Pd13Tl9 (space group P-3m1, #164), geometry optimized at the r²SCAN level by HSE06 + Boltzmann transport with a constant mean free path (remark: the same calculation in r2SCAN missed its lab check) => Hall carrier concentration nH at 295 K (from the magnitude of the mean RH) 1.90 ×10²² cm⁻³, Hall mobility at 295 K divided by the mean free path in nm 1.26 cm²/Vs